Simulation summary

r2SCAN+rVV10 gives the Ti_W defect (site 1 of 2) in Ta3W2Mo2P7 (tantalum tungsten molybdenum phosphide) (space group P3m1) (substituted fraction x = 1/6) a DOS near EF (about ±0.4 eV) of 0.349 states/eV per atom.

BEEF-vdW gives Sn3Si5C3Ge5 (space group Pm) a DOS near EF (about ±0.4 eV) of 0.084 states/eV per atom.

r²SCAN gives Cu substituting for Nb in NbS (space group P3m1) (1 in 18) a DOS near EF (about ±0.4 eV) of 0.544 states/eV per atom.

DFT-LDA predicts that a neutral Te vacancy (site 1 of 2) in Sb4Te2Se (space group C2/m) (42-atom cell) has a calculated E_LUMO − E_HOMO of 0.000 eV.

rev-vdW-DF2 predicts that the Ru-Pd-Ga-Al compound RuPdGaAl (space group Pmmm) has a DOS near EF (about ±0.4 eV) of 0.322 states/eV per atom.

HSE predicts that BaPdGe2 (barium palladium germanide) (space group R-3m) (remark: doubtful: it includes the strain energy of another functional's geometry) has an E_f of -0.7 eV per atom.

WC predicts that the (100) orthorhombic BeSiN2 surface (space group Pna21) (12.4 Å thin film) has an ionization potential of 5.6 eV.

HSE predicts that the neutral Te_Se defect in Cd6SSe2Te3 (space group Pmm2) (supercell of 24 atoms) has a calculated largest gap near EF of 1.329 eV and a calculated E_LUMO − E_HOMO of 1.329 eV.

PET-OMAD-S (machine-learned potential) predicts that MgCd7Si4 (magnesium cadmium silicide) (space group P-43m) has an E_f of 0.1 eV per atom.

rev-vdW-DF2 gives the Bi_Nb defect in HfNbTe4 (hafnium niobium telluride) (space group P-3m1) (substituted fraction x = 1/4) (remark: doubtful: it includes the strain energy of another functional's geometry) an energy of substitution of 1.7 eV.

r²SCAN predicts that the neutral Nb_Ru defect (8-fold site) in Nb-Ru-Al compound Nb2Ru3Al (space group P4/mmm) (supercell of 24 atoms) has a mean outward NN displacement Δr around the defect of -0.007 Å and a largest displacement of a host atom of 0.021 Å.

r2SCAN+rVV10 predicts that the (010) cotunnite HfO2 surface (6.6 Å thin film) (remark: doubtful) has an ionization potential of 8.2 eV.

r²SCAN predicts that the Ta-Nb-Cr compound Ta2Nb2Cr3 (space group P3m1) has a DOS near EF (about ±0.4 eV) of 0.839 states/eV per atom and an excess enthalpy over a mechanical mixture of P6/mmm Ta4Cr3 and P6/mmm Nb4Cr3 of 1.893 meV atom⁻¹.

HSE predicts that a (11-20) slab of AcTlSe2 (actinium thallium selenide) (space group R-3m) (9.0 Å thin film) has an electron affinity of 2.2 eV.

MACE-MPA-0 (machine-learned potential) gives P substituting for C (next to 2 Mo, 1 Ti and 3 Zr) in Zr2TiMoC4 (space group P-1) (1 in 16) an energy of substitution of 0.0 eV.

optB86b-vdW gives the Br_S defect in Rh3Bi2S2 (rhodium bismuth sulfide) (space group I213) (substituted fraction x = 1/8) a DOS near EF (about ±0.4 eV) of 0.514 states/eV per atom.

DFT-LDA gives the Sn_Bi defect (site 2 of 2) in ScBi2InO6 (scandium bismuth indium oxide) (space group R3) (substituted fraction x = 1/8) (remark: doubtful: it includes the strain energy of another functional's geometry) an energy of substitution of 0.2 eV.

HISS gives Y3Ru2Au (space group P4/mmm) a DOS near EF (about ±0.4 eV) of 0.393 states/eV per atom.

GGA-PBEsol gives the Te_Se defect in stannite-type Cu2CdSnSe4 (substituted fraction x = 1/16) a calculated largest gap near EF of 0.357 eV and a calculated E_LUMO − E_HOMO of 0.000 eV. When undoped Cu2CdSnSe4 (tetragonal, I-42m) is measured, the band gap is 0.96 eV.

rev-vdW-DF2 predicts that Cu substituting for Ga in SC16 GaAs (space group Pa-3) (1 in 32) (remark: doubtful: it includes the strain energy of another functional's geometry) has an energy of substitution of 1.0 eV.

HSE gives a (110) slab of Co-Ni-Sn compound CoNi2Sn4 (space group C2/m) (3.8 Å thin film) a calculated band gap of 0.0 eV.

GGA-PBEsol gives the (11-20) surface of LiN3 (space group R-3m) (9.7 Å film) an ionization potential of 6.0 eV.

MS-PBEl predicts that TaMoSSe3 (space group P3m1) has a DOS near EF (about ±0.4 eV) of 0.345 states/eV per atom.

r²SCAN gives a (100) slab of Co-Ni-Cu compound CoNi2Cu (space group I4/mmm) (3.5 Å thin film) a DOS near EF (about ±0.2 eV) of 1.078 states/eV per atom, a spin polarisation of the electronic states near the Fermi level of -70.25 % and a maximum atom-resolved spin moment of 2.068 Bohr magnetons.